Simulation summary

N on Si's site with added H near the interface of pseudomorphic Si0.75Ge0.25 on Si(001), at a depth of 0.3 Å in the Si₀.₇₅Ge₀.₂₅ from interface 1
functional: DFT (r2SCAN)
remark: one site in one model; the passivant doesn't stay bonded at the defect; not checked against measurements
passivation reaction energy (negative if exothermic) exchanging atoms with H2 molecules (Fermi level at mid-gap of Si0.75Ge0.25): -0.29 eV

C on Ga's site with added H near the interface of Si3N4 on the polar faces of GaN, 0.5 Å into the GaN from interface 1, the Ga face, (0001), of GaN against Si3N4
functional: HISS
remark: one site in one model; not checked against measurements
passivation reaction energy (negative if exothermic) exchanging atoms with H2 molecules (Fermi level at mid-gap of GaN): -1.35 eV